Au1 Bi1 O1 Te1 [Cmme, no. 67], P = 1.5 GPa by r²SCAN (remark: without LO-TO splitting) => top zone-centre optical mode 375 1/cm
Sc2S3 [R-3c] by GGA-PBEsol => enthalpy of formation -1.92 eV per atom; vs observed: Sc2S3 (Fddd): formation enthalpy = -1171.5 kJ/mol (298 K)
Al1 Ga1 Ni1 Zn1 [F-43m, no. 216] by r²SCAN => electronic DOS in a window of about ±0.2 eV centered on the Fermi energy 0.432 states/eV per atom, average electron speed at the Fermi level 6.901 10⁵ m/s, free-carrier plasma energy averaged over all directions 6.484 eV, ρ × λ (directional average) 9.057 10⁻¹⁶ Ω m²
La6P4SeS [C2/m] by AM05 (remark: doubtful: it includes the strain energy of another functional's geometry) => enthalpy of formation -1.80 eV per atom
Al1 Pt1 Ti1 [P63/mmc, no. 194], ε_[11-20] = +2.4%, uniaxial by r²SCAN => average volume per atom 15.4 Å3/atom
Al4N3P [P-43m] by GGA-PBEsol => minimum optical phonon frequency ω_min at the Γ point (imaginary modes negative) 236.5 1/cm, lattice thermal conductivity at room temperature, averaged over x, y and z 65.34 W/mK, direction-averaged lattice contribution to the thermal conductivity at room temperature with every element isotopically pure 65.35 W/mK
CrC4 [P4/mnc] by PBEsol+SOC => magnetization M 0.47 μB/atom
Ba3SSe2 [P-3m1] by r²SCAN => electron band mass 0.43 m₀
half-Heusler TiCoSb [F-43m] by PET-MAD-S 1.6 (machine-learned potential) => average volume per atom 16.6 Å3/atom
δ-tungsten mononitride by DFT-LDA => electronic DOS in a window of about ±0.4 eV centered on the Fermi energy 0.504 states/eV per atom
ordered CdS0.75Se0.25 [I4/mmm, no. 139], ε_[100] = -2%, uniaxial by r²SCAN-L => average volume per atom 21.0 Å3/atom
Ca1 F6 Ge1 [Fm-3m, no. 225] by GGA-PBEsol => ε_s 4.8
strontium zincate (SrZnO2) [Cmcm, no. 63], at the lattice parameters of BaZnO2 by r²SCAN (remark: without LO-TO splitting) => top zone-centre optical mode 589 1/cm
In3Ga3Sb2P4 [Cm], +1.6% biaxial strain in the (001) plane, other dimensions held by GGA-PBEsol (remark: without LO-TO splitting) => top zone-centre optical mode 326 1/cm
As2 Si1 Ta3 Zr3 [P-62m, no. 189] by SevenNet-0 (machine-learned potential) => elastic constant C44 42.05 GPa, ν_H 0.393, longitudinal sound velocity v_l (polycrystalline) 4.448 km/s, S-wave velocity of the polycrystalline material 1.865 km/s, Debye temperature derived from elastic moduli 237.8 K
Mo2SSe3 [P-3m1] by DFT-LDA => computed band gap 0.00 eV